Calculated properties

We ran r2SCAN + Kubo-Greenwood on PBEsol geometries on randomly placed Ti atoms on Ru sites in Ru (space group P63/mmc) (12.0 per 100 lattice sites, atoms at rest, averaged over directions) and found that its residual resistivity is 45.9 μΩ cm and its residual resistivity per defect concentration is 3.8 μΩ cm per % of sites.
When randomly placed Ru atoms on Ti sites in TiSi2 (space group Fddd) (6.2 per 100 lattice sites, or 19% of the Ti sites, atoms at rest, averaged over directions) is calculated with LDA + Kubo-Greenwood on PBEsol geometries, the residual resistivity is 194 μΩ cm and the residual resistivity per defect concentration is 31 μΩ cm per % of sites.
When randomly placed Ge atoms on Al sites in CuAl2 (space group I4/mcm) (6.2 per 100 lattice sites, or 9% of the Al sites, atoms at rest, averaged over directions) is calculated with PBEsol + Kubo-Greenwood, the residual resistivity is 7.8 μΩ cm and the residual resistivity per defect concentration is 1.3 μΩ cm per % of sites.
When Re randomly substituted for Mo in Mo (space group Im3̄m) (defect-to-lattice-site ratio 25.0:100, frozen ions, orientationally averaged) is calculated with r2SCAN + Kubo-Greenwood on PBEsol geometries (remark: spin-orbit coupling, which is left out, would probably raise it), the residual resistivity is 5.4 μΩ cm and the residual resistivity per defect concentration is 0.22 μΩ cm per % of sites.